First-principles data

[HSE06 with spin-orbit coupling] trigonal LiSiC [P-3m1]: HSE06 energy gap without minus with spin-orbit interaction = 0.00 eV